DFT results

Formula  Symmetry  Method  Remark  B/G ratio  Longitudinal acoustic velocity [km/s]  Shear sound velocity [km/s]  Average speed of sound [km/s]  T_Debye [K]  Minimum lattice thermal conductivity [W/(m K)]
YScCSe  P6₃mc, no. 186  r2SCAN  -  1.49  6.46  3.85  4.26  481  1.1
Ca₈Al  I4/mmm, no. 139  r2SCAN  metallic, and in good metals electrons carry most of the heat  1.65  4.69  2.71  3.01  268  0.50
Cr₃C₂ (trichromium dicarbide)  Cmcm, no. 63  r2SCAN  metallic, and in good metals electrons carry most of the heat  1.58  8.17  4.79  5.31  756  2.3
ordered Mg₀.₅Cd₀.₅O  I4̄2d, no. 122  r2SCAN  -  3.62  5.58  2.51  2.83  351  1.0
ZrCoNi  Imma  r2SCAN  metallic, and in good metals electrons carry most of the heat  2.34  5.57  2.91  3.25  403  1.1
Li₃Ni₂SbO₆  C2/m, no. 12  r2SCAN+U  -  1.72  6.42  3.68  4.08  577  1.7
Mg5Ge3  I4/mcm  r2SCAN  metallic, and in good metals electrons carry most of the heat  2.48  4.88  2.50  2.80  308  0.75
Y2NiMnO6  P21/c  r2SCAN+U  -  2.08  7.32  3.96  4.42  594  1.7
RuPd₄Zn₅  Pmmm, no. 47  r2SCAN  metallic, and in good metals electrons carry most of the heat  2.82  4.91  2.41  2.71  336  0.94
CaCo₁₂B₆  R3̄m, no. 166  r2SCAN  metallic, and in good metals electrons carry most of the heat  1.87  7.00  3.91  4.36  605  1.8
NiIn(BO3)2  P-1  r2SCAN+U  -  1.96  7.30  4.02  4.48  631  1.9
ordered Ba₀.₂Ca₀.₈Te  C2/m, no. 12  r2SCAN+rVV10  -  1.60  3.96  2.32  2.57  236  0.45